Calculated properties

| Compound | Symmetry | Case | Theory | Remark | Result |
|---|---|---|---|---|---|
| planar-constrained hexagonal h-AlN with 4.17% of the cations replaced by Mg and 2.08% by V | - | 0 GPa, Al45Mg2VN48 quasirandom supercell, single configuration | HSE06 on r2SCAN+rVV10 geometries | not checked against measurements | energy referenced to the wurtzite polymorph 185.9 meV per formula unit |
| Si dangling bond (backed by three N) with added Cl near the interface of SiO2 on Si3N4 | - | z = 6.8 Å into amorphous Si3N4, with z = 0 at interface 1 | HSE06 | one site in one model; a nearby site is lower; a lower state of another sort isn't counted; the site was built around H, so may be tight; a lower structure may be missing; not checked against measurements | chlorine binding energy (positive when bound, relative to the free atom) for a charge-conserving reaction at q = 0 3.59 eV |
| amorphous Si3N4 with surface densities of 4.3 NH2 and 4.3 NH per nm² | - | reaction Mo(CO)6 → MoC6O6(NH2)* (in which the surface's Si-N bond parts, with what it took from the surface in brackets) at a full inhibitor layer of trichloro(propyl)silane (bound by Si(nPr)Cl3 + H* → SiC3H7Cl2* + HCl; 2.6 per nm²), 1.16 nm² of surface per supercell | ωB97M-V//r2SCAN+rVV10 | not checked against measurements; its edge-sharing tetrahedra may be unusually reactive; one patch of a glass that a learned potential made; the slab has a lower form | reaction energy from the separated reactants to the adsorbed products 1.40 eV |
| molecular N2 interstitial defect in amorphous InZnO (In/Zn = 1/2) | - | εF at the CBM, chemical potential taken from N2 gas | HSE06 | a learned potential made the glass; not checked against measurements; without dispersion | standard deviation σ of ΔEf(q = 0) over sites adjoining voids 0.49 eV |
| Al(CH3CH(CH2)CH3)I2* → Al(CH3CH(CH2)CH3)I* + I* on the Al/Sc-terminated Al3Sc(111) surface | - | - | r2SCAN+rVV10//rev-vdW-DF2 | this method puts whole depositions too far uphill | energy change of the surface reaction, each species adsorbed on its own -0.19 eV |
| WCoP | Pnma, No. 62 | at the r2SCAN equilibrium geometry, lattice constants ordered b < a < c | HSE06 + Boltzmann transport with a constant mean free path | the same calculation in r2SCAN missed its lab check; the mean Hall coefficient's sign depends on the scattering that is assumed; so anisotropic that a polycrystal's value can lie far from the mean | ordinary RH at 295 K (H ∥ a, low-field limit, negative if electron-like) 2.00 ×10⁻¹⁰ m³/C; initial slope dρ_H/dB of the ordinary Hall resistivity for B ∥ b at 295 K (negative if electron-like) -11.9 ×10⁻¹⁰ m³/C; low-field ordinary RH (295 K, H ∥ c) -2.23 ×10⁻¹⁰ m³/C; directionally averaged low-field Hall coefficient R0 at T = 295 K -4.03 ×10⁻¹⁰ m³/C |
| S substituting for Si at the coincidence interface of tetragonal MoSi2(110) with two sheets of graphene | - | 1 solute atom/0.71 nm², supercell matching 4:13 surface cells, rotation θ = 13.9°, ε(graphene) = 2.1%, 1.8% | r2SCAN+rVV10 | not checked against measurements; an idealized interface, with no sites tried inside the graphene; the solute relaxes over 1 Å off that site | ΔE_seg for the lowest-energy segregation site, bulk MoSi2 substitutional reference (negative = attractive) -2.02 eV |
| SiHCl2 on the silicon-terminated PtSi(011) surface, Miller index referred to axes b < a < c | - | - | RPBE//rev-vdW-DF2 | the same calculation in rev-vdW-DF2 missed its lab check | ΔE_form with HCl, SiH4 and H2 gases as the energy reference -1.92 eV |
| Mg-doped wurtzite ZnO with Mg on 50% of cation sites | - | (0001) film, 0% biaxial strain, one Zn24Mg24O48 SQS | r2SCAN+rVV10 | - | unit-cell volume per cation site 23.44 Å^3; lattice parameter ratio c/a 1.581; internal parameter u averaged over the cell 0.3854; half the trace of the in-plane stress tensor (tensile positive) 0.0 GPa |
| reactant complex of the gas-phase reaction Al(CH3CH(CH3)O)(CH3)2 + SiH(OSiH3)3 → Al(Si(OSiH3)3)(CH3CH(CH3)O)(CH3) + CH4 | - | singlet; second reactant: a molecular model of a hydride; surface modeled: silica | ωB97X-D3(BJ) | - | entropy relative to the separated reactants at 298 K and 1 bar -229.7 J/(mol K); bond length d_Al–O of the additional bond between the two reacting species 1.89 angstrom; MBO(Al–O) for the additional bond between reactants 1 and 2 0.56; bond length d_O–Si of the additional bond between the two reacting species 1.91 angstrom; MBO(O–Si) for the additional bond between reactants 1 and 2 0.58; Hirshfeld partial charge summed over the first reactant's atoms 0.05 e |
| Ru(DMPD)(EtCp)/HCOOH thermal ALD process for Ru on Ru(0001) | - | doses: 10 Pa for 2 s then 100 Pa for 10 s, with 5 s purges, dmpd: 2,4-dimethylpentadienyl | a mean-field microkinetic model on rev-vdW-DF2 (worse than guessing on published processes) | this model missed its lab check; the model has no sink for the precursor's carbon, so any that stays limits growth; self-limited growth | net growth per cycle of ruthenium at a deposition temperature of 400 °C 1.3 atoms/nm² |
| bare α-Al2O3(0001) | - | reaction Al* + 3 Hacnac(g) → Al vacancy holding 3 H + Al(acnac)3(g) (acnac = 4-iminopent-2-en-2-olate) at a top Al atom (originally bonded to 3 O), 1.37 nm² cell | RPBE//r2SCAN+rVV10 | r2SCAN+rVV10 missed its lab check on which materials etch | overall reaction energy, normalized per atom removed -1.29 eV |
| uncovered Cu(111) compared with a SiOCH surrogate, methylated amorphous SiO2 carrying 2.8 Si-bound CH3 and 1.4 OH per nm² | - | initial uptake of bis(ethylcyclopentadienyl)ruthenium after the inhibitor (dimethylamino)trimethylsilane (100 Pa; a full layer wherever it stays), P_prec = 10 Pa | transition-state theory on r2SCAN+rVV10 (no better than guessing on published processes) | this method missed its lab check on sticking probabilities; first steps on ideal surfaces, not a film's selectivity; one patch of a glass that a learned potential made; the slab may have a lower form; this approach missed its lab check on selectivity; uptake on Cu(111) may be too high | log10 uptake rate on Cu(111) minus log10 uptake rate on SiOCH at 250 °C 20.5; log10 uptake rate on Cu(111) minus log10 uptake rate on SiOCH at 350 °C 16.7 |
| the gas-phase dissociative ionization e⁻ + MoO2(NH2) → MoO(NH2)⁺ + O + 2 e⁻ | - | - | B2GP-PLYP-D3(BJ)//ωB97X-D3(BJ) | not checked against measurements | 0 K thermochemical limit for the reaction 14.33 eV |
| amorphous oxide of In and Ga in the atomic ratio 1:1 | - | In atom (with a share of the trapped electrons; neighbours O at 2.10, 2.10 and 2.20 Å; nearest metal Ga at 2.60 Å; 2.92 Å from the defect) at interstitial H (charge -1; as a hydroxyl; nearest metals Ga at 2.5 Å, In at 2.6 Å, In at 2.8 Å, In at 2.9 Å and In at 3.0 Å) | r2SCAN | a learned potential made the glass; metals trap two of the electrons, and in HSE06 such forms are almost never as stable as charge +1; includes a lasting rearrangement of the glass | s-electron gain inside the atomic sphere vs. the same atom with no defect 0.16 |
| gaseous GaH | - | name: gallium monohydride | ωB97M-V//ωB97X-D3(BJ) | not checked against measurements | adiabatic ionization energy 8.45 eV; vertical electron affinity EA_v 0.03 eV |
| polar orthorhombic (Pca21) ZrO2 with Mg on 3.12% of the cation sites and compensating vacancies on 1.56% of the O sites | - | (111) film at 0% biaxial strain, one quasi-random Zr31MgO63 cell | LDA | not checked against measurements | unit-cell dimension a 5.205 angstrom; b-axis lattice parameter 5.020 angstrom; lattice constant c 5.038 angstrom |
| m-hafnium(IV) oxide | - | H-Zr pair (H_i–Zr_Hf), charge -1, atom: Zr with 1 H at 1.98 Å and 7 O at 2.07 to 2.35 Å, part of the defect | HSE06 ΔSCF on r2SCAN geometries | such values missed their lab check, which had only other elements | Zr 3d XPS chemical shift vs. Zr on the Hf site (q = 0) -0.68 eV |
| SiF3I on the silicon-terminated IrSi(011) surface, Miller index referred to axes b < a < c | - | - | optB88-vdW//rev-vdW-DF2 | the same calculation in rev-vdW-DF2 missed its lab check on binding energies | harmonic-oscillator adsorption free energy at 10 Pa, 200 °C 0.71 eV; harmonic-oscillator adsorption free energy at 10 Pa, 300 °C 0.95 eV; harmonic-oscillator adsorption free energy at 10 Pa, 400 °C 1.19 eV |
| Ta at the coincidence interface of Cu(111) with Ta-terminated WC-type TaN(0001) | - | Γ = 1/0.66 atoms/nm², 4:3 interface supercell, twisted by 30°, TaN lattice strained -0.6% and -0.6% | r2SCAN | not checked against measurements; an idealized interface, with no sites tried inside the TaN | impurity segregation energy from substitutional solution in bulk copper, energetically most favourable site (negative if bound) -0.66 eV |
| gaseous ZrMe | - | - | PBE0-D3(BJ) | a ground state's spin is unsure | Zr-C bond length (central atom to ligand) 2.158 angstrom; q_IAO of the central Zr 0.32 e; Bader charge of the central Zr atom 0.54 e |
| the Σ17 (530)[001] symmetric tilt grain boundary in bcc W | - | - | PBEsol + Landauer transport | the same calculation in r2SCAN missed its lab check | specific resistance 1.39 fΩ m²; electron reflection coefficient R (mean) 56.3 %; Landauer–Büttiker conductance per unit area 0.4036 ×10¹⁵ S/m² |
| amorphous In-Zn oxide (In:Zn = 1:3) | - | Zn atom (bonded to 3 O; to 4 O without the defect; 1.72 Å from the defect) at an O vacancy (charge 0; the missing O was bonded to 1 In and 3 Zn; nearest metals Zn at 1.7 Å, In at 1.9 Å, Zn at 2.1 Å, Zn at 2.4 Å and Zn at 3.2 Å) | r2SCAN | such values missed their lab check; a learned potential made the glass; it may ionize in a larger cell | ⁶⁷Zn NQCC (C_Q) 21.9 MHz; electric field gradient asymmetry parameter 0.56 |
| amorphous 2:1:2 indium-gallium-zinc oxide | - | O atom (bonded to 1 Ga and 3 Zn at 1.84 to 2.04 Å), quenched sample no. 3, free of defects | r2SCAN with semicore states | such values missed their lab check; a learned potential made the glass; the sign means little, as η is near 1 | ¹⁷O quadrupole coupling constant (C_Q) 2.16 MHz |
| rutile TiO2 with 1 La_Ti and 1 H_i per 16-f.u. cell | - | minimum-energy configuration among those tried, relaxed to σ = 0, SG P1, ideal rutile axes a ≤ b, one domain, 0 K, constant strain | r2SCAN+rVV10 with PBEsol's Born charges and ε∞ | this method missed its lab check; the rutile cell is partly reconstructed; the rutile cell can't hold a distortion that may lower it; the cell is polar, so this may be a frozen ferroelectric's response; undoped rutile TiO2 comes out much too soft | directionally averaged static relative permittivity εr 171; static k-value in the a direction 129; static κ along the b axis 163; static permittivity parallel to the c axis 223 |
| gas-phase DI channel e⁻ + AlBr3(CO) → 2e⁻ + AlBr2(CO)⁺ + Br | - | - | B2GP-PLYP-D3(BJ)//ωB97X-D3(BJ) | not checked against measurements | 0 K thermochemical limit for the reaction 11.15 eV |
| single hydrogen atom at an oxygen vacancy site in a-InGaZnO4 | - | site-averaged | HISS | a learned potential made the glass; not checked against measurements | reaction energy per H atom for vacancy filling by H2 gas (negative if favourable), vacancy charge 0 empty and +1 filled, EF at the conduction band minimum -0.37 eV; reaction energy per H atom for vacancy filling by H2 gas (negative if favourable), vacancy charge +2 empty and +1 filled, EF at the conduction band minimum -0.95 eV |
| bare Ir(111) | - | C atom (bonded to H and 2 C, and to 2 Ir of the surface) of intact adsorbed RuCp2, coverage 0.98 per nm² | r2SCAN ΔSCF on r2SCAN+rVV10 geometries | its lab check passed, but had no case like this; partly dissociated, with a bond stretched by over 18%; at best metastable, as a reacted form is lower | C 1s core-level binding energy relative to EF (calibrated against one experimental peak) 284.41 eV |
| H2O/Rh(211) | - | - | optB88-vdW//rev-vdW-DF2 | the same calculation in rev-vdW-DF2 missed its lab check on binding energies | harmonic-oscillator adsorption free energy at 10 Pa, 200 °C 0.38 eV; harmonic-oscillator adsorption free energy at 10 Pa, 300 °C 0.58 eV; harmonic-oscillator adsorption free energy at 10 Pa, 400 °C 0.77 eV |
| SrAg2Si2 | I4/mmm, No. 139 | no grain boundaries, completely diffuse surface scattering, orientation average | r2SCAN + a Boltzmann size-effect model | not checked against measurements; its bulk resistivity comes from a calculation that missed its lab check | ρ(295 K) of a square wire, w = h = 5 nm 41.1 μΩ cm; ρ(295 K) of a square wire, w = h = 10 nm 25.7 μΩ cm; ρ(295 K) of a square wire, w = h = 20 nm 17.8 μΩ cm; ρ(295 K) of a square wire, w = h = 50 nm 13.1 μΩ cm |
| the reaction 2 Al(CH3CH(CH2)CH3)3(g) + Ni(Me-amd)2(g) → Ni(s) + 2 Al(CH3CH(CH2)CH3)2(Me-amd)(g) + 2 CH3C(CH2)CH3(g) + H2(g) | - | Me-amd: N,N'-dimethylacetamidinate | ωB97M(2) with measured sublimation enthalpies | the same calculation in ωB97M-V missed its lab check | ΔH(298 K) of reaction -2.06 eV |
| organosilicate glass (SiCOH) with CH2 as a quarter of its bridges (modelled as Si32C16O48H32) | - | one Kr atom, at one cell's bottleneck, in a ring of 10 Si, 3 C and 7 O atoms, centred 1.6 Å from the nearest atom of the undisturbed glass, closest contact Kr to H 2.42 Å | rev-vdW-DF2 on r2SCAN+rVV10 geometries | not checked against measurements; the glass is a bond-switching model | overall permeation barrier along the optimal minimum-energy path (MEP) through the glass, referenced to the isolated gas species 1.60 eV; overall diffusion barrier along the optimal minimum-energy path (MEP) through the glass, referenced to the lowest-energy site 1.88 eV |